Task: estimate the ωB97M-V without VV10//ωB97X-D3(BJ) result for gaseous MoCl5(py) (name: pentachloro(pyridine)molybdenum) (remark: not checked against measurements).
Answer: static isotropic electronic polarizability α_iso 28.3 Å^3

Task: estimate the ωB97M-V without VV10//ωB97X-D3(BJ) result for gaseous LaCl3(CO) (name: carbonyltrichlorolanthanum) (remark: not checked against measurements).
Answer: static isotropic electronic polarizability α_iso 14.9 Å^3